Computed values

1. Cs₆OTe₂ [P-3], Sb_{Te} defect, on 1 of 6 sublattice sites: HSE06 calculated gap between the highest occupied and lowest unoccupied levels 1.011 eV, largest single-site spin moment (m_max) 0.454 Bohr magnetons
2. BeHg2Te3 [P1]: PBEsol calculated gap between the highest occupied and lowest unoccupied levels 0.076 eV
3. ZnN6 [C2], Fe substituting for Zn, 1 in 4: HSE06 calculated gap between the highest occupied and lowest unoccupied levels 3.602 eV, net spin magnetisation per cell 4 Bohr magnetons, largest single-site spin moment (m_max) 3.443 Bohr magnetons
4. ordered Cd₀.₅Zn₀.₅O [P-4m2], neutral Cd_{Zn} defect, supercell of 32 atoms: vdW-DF-C09 calculated gap between the highest occupied and lowest unoccupied levels 0.000 eV
5. VSe [Cmcm], Co_{V} defect, on 1 of 16 sublattice sites: HISS calculated gap between the highest occupied and lowest unoccupied levels 2.997 eV, net spin magnetisation per cell 0.000 Bohr magnetons, largest single-site spin moment (m_max) 2.696 Bohr magnetons
6. Ge15Si [Cm], neutral Ge vacancy (site 13 of 15), 64-atom cell: SOGGA11 calculated gap between the highest occupied and lowest unoccupied levels 0.000 eV
7. MoVO₅ [P4/n], F_{O} defect (1-fold site), with 10% fluorine: optB88-vdW calculated gap between the highest occupied and lowest unoccupied levels 0.000 eV
8. In2BiSbTe4 [P2/m], Se substituting for Te (next to 2 Bi, 3 In and 1 Sb), 1 in 16: HSE06 calculated gap between the highest occupied and lowest unoccupied levels 0.000 eV
9. VCdNaO₄ [Cmcm], Cl_{O} defect (2-fold site), on 1 of 16 sublattice sites: r²SCAN calculated gap between the highest occupied and lowest unoccupied levels 0.982 eV
10. Nb3Al2C [P4132], Cr substituting for Nb, 8.33% Cr: HSE06 (remark: doubtful: the moment doesn't fit the electron count, so bands are partly filled on this k-mesh) calculated gap between the highest occupied and lowest unoccupied levels 0.000 eV, net spin magnetisation per cell 2 Bohr magnetons, largest single-site spin moment (m_max) 2.982 Bohr magnetons
11. HgCuAgGeTe₄ [I-4], Ga_{Hg} defect, on 1 of 5 sublattice sites: PBEsol calculated gap between the highest occupied and lowest unoccupied levels 0.000 eV
12. LiO₂ [P2₁/c], N_{O} defect (4-fold site), on 1 of 32 sublattice sites: OFR2 (remark: doubtful: the moment doesn't fit the electron count, so bands are partly filled on this k-mesh) calculated gap between the highest occupied and lowest unoccupied levels 0.000 eV
13. Zr2SnSiTe2 [P-4m2], neutral Te vacancy, 24-atom cell: HSE06 calculated gap between the highest occupied and lowest unoccupied levels 0.000 eV
14. IrRaNaH₆ [F-43m], neutral Ir_{Na} defect, supercell of 36 atoms: r2SCAN0 calculated gap between the highest occupied and lowest unoccupied levels 2.810 eV, net spin magnetisation per cell 2 Bohr magnetons, largest single-site spin moment (m_max) 1.811 Bohr magnetons
15. PdTl₂FBr₃ [Amm2]: HISS calculated gap between the highest occupied and lowest unoccupied levels 2.068 eV
16. Na2PbMnBr6 [R3], neutral Br vacancy (site 2 of 2), 30-atom cell: r²SCAN (remark: doubtful) calculated gap between the highest occupied and lowest unoccupied levels 0.895 eV
17. cubic Hf3N4 [I-43d], Au substituting for Hf, 1 in 12: PBEsol calculated gap between the highest occupied and lowest unoccupied levels 0.000 eV
18. NiHfSi [R-3m], neutral Vac_{Ni} defect (7-fold site), supercell of 36 atoms: HSE06 calculated gap between the highest occupied and lowest unoccupied levels 0.039 eV
19. wolframite-type InVO4 [P2/c], Hf substituting for In, 1 in 4: HSE06 calculated gap between the highest occupied and lowest unoccupied levels 1.653 eV, net spin magnetisation per cell 1 Bohr magnetons, largest single-site spin moment (m_max) 0.958 Bohr magnetons
20. InHg₂AgS₄ [I-42m], neutral Krᵢ defect, supercell of 32 atoms: PBEsol calculated gap between the highest occupied and lowest unoccupied levels 0.016 eV
21. In4GaB2As7 [Imm2]: r2SCAN+D4 calculated gap between the highest occupied and lowest unoccupied levels 0.095 eV
22. Ca₃SiO [Imma], C_{O} defect, on 1 of 6 sublattice sites: revPBE0 (remark: doubtful: the moment doesn't fit the electron count, so bands are partly filled on this k-mesh) calculated gap between the highest occupied and lowest unoccupied levels 0.000 eV, net spin magnetisation per cell 0.750 Bohr magnetons, largest single-site spin moment (m_max) 0.323 Bohr magnetons
23. Al₈PbTi₂₃O₄ [P4mm]: HSE06 calculated gap between the highest occupied and lowest unoccupied levels 0.000 eV
24. cotunnite-type EuCl₂, neutral Vac_{Cl} defect (12-fold site), supercell of 24 atoms: HSE06 calculated gap between the highest occupied and lowest unoccupied levels 1.490 eV, net spin magnetisation per cell 57 Bohr magnetons, largest single-site spin moment (m_max) 6.990 Bohr magnetons
25. ZnMn₃F₈ [C222], neutral Vac_{F} defect (site 3 of 3), supercell of 36 atoms: PBEsol+U (remark: not the ground state) calculated gap between the highest occupied and lowest unoccupied levels 0.658 eV
26. SnBi₁₂O₂₀ [I23], P_{O} defect (3-fold site), on 1 of 20 sublattice sites: HSE06 calculated gap between the highest occupied and lowest unoccupied levels 1.362 eV, net spin magnetisation per cell 1 Bohr magnetons, largest single-site spin moment (m_max) 0.582 Bohr magnetons
27. SnSb₄Se₇ [P-3m1], As_{Se} defect (site 4 of 4), on 1 of 28 sublattice sites: rVV10 calculated gap between the highest occupied and lowest unoccupied levels 0.000 eV
28. zircon-type VLuO₄, Gd_{V} defect, on 1 of 6 sublattice sites: HSE06 calculated gap between the highest occupied and lowest unoccupied levels 1.566 eV, net spin magnetisation per cell 5 Bohr magnetons, largest single-site spin moment (m_max) 6.615 Bohr magnetons
29. ordered Mg₀.₂Hg₀.₈Te [Cm]: AM05 calculated gap between the highest occupied and lowest unoccupied levels 0.000 eV
30. CdPb₅S₃Se₃ [Pmm2]: PBEsol calculated gap between the highest occupied and lowest unoccupied levels 0.049 eV
31. K2PdF4 [P4/mmm], neutral Pd vacancy, 28-atom cell: DD-PBE0 calculated gap between the highest occupied and lowest unoccupied levels 2.115 eV, net spin magnetisation per cell 2 Bohr magnetons, largest single-site spin moment (m_max) 0.523 Bohr magnetons
32. PtTiS₂Se₂ [Pm], Sb_{Se} defect (next to 1 Pt and 2 Ti), on 1 of 8 sublattice sites: HSE06 calculated gap between the highest occupied and lowest unoccupied levels 0.000 eV